DFT results

hexagonal La2O3 (P-3m1), Ge on La's site, charge 0, spin 1/2, about C3v symmetry, nucleus: O with 1 Ge at 1.93 Å and 3 La at 2.51 to 2.56 Å, 1.93 Å from the atom with the most spin, mean of 3 alike
functional: DFT-HSE06
remark: this charge is never the stable one
isotropic ¹⁷O hyperfine coupling a: -101 MHz
axial ¹⁷O hyperfine coupling b (A∥ = a + 2b): -20.2 MHz
quadrupole coupling eQVzz/h of ¹⁷O: -4.63 MHz
field-gradient asymmetry η: 0.07
net spin on the atom (in its Voronoi cell): 0.139 electrons
net s spin on the atom (in its PAW sphere): 0.012 electrons

cubic Y2O3 (Ia-3), Al on Y's site next to Ge on Y's site, charge 0, spin 1/2, on the Y site with 6 O at a mean 2.28 Å and the Y site with 6 O at a mean 2.28 Å, about C1 symmetry, nucleus: O with 1 Ge at 1.86 Å and 3 Y at 2.36 to 2.47 Å, 1.86 Å from the atom with the most spin
functional: r2SCAN on HSE06 geometries
remark: this charge is never the stable one; in a test radical the isotropic part was over 25% off the all-electron value
isotropic ¹⁷O hyperfine coupling a: -34.9 MHz
axial ¹⁷O hyperfine coupling b (A∥ = a + 2b): -10.0 MHz

monoclinic zirconium(IV) oxide (P21/c), defect pair of a Ta-on-Zr substitution and a Sr-on-Zr substitution (Ta_Zr–Sr_Zr), charge 0, spin 1/2, about C1 symmetry, nucleus: O with 2 Zr at 2.04 to 2.10 Å, 1 O at 2.09 Å and 1 Sr at 2.38 Å, with the most spin
functional: DFT-HSE06
remark: this charge is never the stable one
isotropic ¹⁷O hyperfine coupling a: -55.9 MHz
axial ¹⁷O hyperfine coupling b (A∥ = a + 2b): -88.2 MHz
quadrupole coupling eQVzz/h of ¹⁷O: -8.80 MHz
field-gradient asymmetry η: 0.27
net spin on the atom (in its Voronoi cell): 0.543 electrons
net s spin on the atom (in its PAW sphere): 0.011 electrons

α-aluminum(III) oxide (R-3c), defect pair of a Mg-on-Al substitution and a Ga-on-Al substitution (Mg_Al–Ga_Al), charge 0, spin 1/2, about C1 symmetry, nucleus: O with 2 Al at 1.84 to 1.95 Å and 1 Mg at 2.02 Å, with the most spin
functional: PBEsol on HSE06 geometries
isotropic ¹⁷O hyperfine coupling a: -22.2 MHz
axial ¹⁷O hyperfine coupling b (A∥ = a + 2b): -73.7 MHz
quadrupole coupling eQVzz/h of ¹⁷O: -8.32 MHz
net spin on the atom (in its Voronoi cell): 0.477 electrons

baddeleyite-type hafnium(IV) oxide, Rh-on-Hf substitution (Rh_Hf), charge -2, spin 1/2, about C1 symmetry, nucleus: O with 3 Hf at 2.08 to 2.14 Å, 2.54 Å from the atom with the most spin
functional: DD-PBE0 on HSE06 geometries
isotropic ¹⁷O hyperfine coupling a: -37.8 MHz
axial ¹⁷O hyperfine coupling b (A∥ = a + 2b): -4.82 MHz
net spin on the atom (in its Voronoi cell): 0.039 electrons

rutile germanium(IV) oxide, Zn-on-Ge substitution (Zn_Ge), charge 0, spin 1, about Cs symmetry, nucleus: O with 2 Ge at 1.87 to 1.91 Å and 1 Zn at 1.97 Å, 3.07 Å from the atom with the most spin
functional: DD-PBE0 on HSE06 geometries
isotropic ¹⁷O hyperfine coupling a: -22.2 MHz
axial ¹⁷O hyperfine coupling b (A∥ = a + 2b): -28.4 MHz
quadrupole coupling eQVzz/h of ¹⁷O: 10.6 MHz
net spin on the atom (in its Voronoi cell): 0.345 electrons

ZrSiO4 (I41/amd), Al on Si's site next to P on Si's site, charge +1, spin 1/2, about Cs symmetry, nucleus: O with 1 Si at 1.63 Å and 2 Zr at 2.12 to 2.31 Å, 2.79 Å from the atom with the most spin, mean of 2 alike
functional: PBEsol on HSE06 geometries
isotropic ¹⁷O hyperfine coupling a: -2.99 MHz
axial ¹⁷O hyperfine coupling b (A∥ = a + 2b): -7.28 MHz
quadrupole coupling eQVzz/h of ¹⁷O: 2.29 MHz
net spin on the atom (in its Voronoi cell): 0.045 electrons

hafnon (hafnium(IV) silicate), defect pair of a Ti-on-Hf substitution and a F-on-O substitution (Ti_Hf–F_O), charge -1, spin 1, about Cs symmetry, nucleus: O with 1 Si at 1.60 Å, 1 Hf at 2.17 Å and 1 Ti at 2.19 Å, 2.19 Å from the atom with the most spin, mean of 2 alike
functional: DD-PBE0 on HSE06 geometries
isotropic ¹⁷O hyperfine coupling a: 3.02 MHz
axial ¹⁷O hyperfine coupling b (A∥ = a + 2b): 0.45 MHz
quadrupole coupling eQVzz/h of ¹⁷O: -2.75 MHz
net spin on the atom (in its Voronoi cell): 0.026 electrons

ordered Hf0.5Zr0.5O2 (Pc), Sr-on-Hf substitution (Sr_Hf), polar orthorhombic phase, Hf and Zr in alternate (001) planes, charge -1, spin 1/2, about C1 symmetry, nucleus: O with 2 Hf at 2.04 to 2.14 Å and 1 Zr at 2.16 Å, 4.56 Å from the atom with the most spin
functional: r2SCAN on HSE06 geometries
remark: this charge is never the stable one; in a test radical the isotropic part was over 25% off the all-electron value
isotropic ¹⁷O hyperfine coupling a: -4.06 MHz
axial ¹⁷O hyperfine coupling b (A∥ = a + 2b): -3.99 MHz

β-Ga2O3 (C2/m), Ca on Ga's site next to interstitial Li, charge +1, spin 1/2, on the Ga site with 6 O at a mean 2.00 Å, about C1 symmetry, nucleus: O with 2 Ga at 1.91 to 2.07 Å and 1 Ca at 2.31 Å, with the most spin
functional: DD-PBE0 on HSE06 geometries
isotropic ¹⁷O hyperfine coupling a: -57.4 MHz
axial ¹⁷O hyperfine coupling b (A∥ = a + 2b): -128 MHz
quadrupole coupling eQVzz/h of ¹⁷O: -14.4 MHz
net spin on the atom (in its Voronoi cell): 0.865 electrons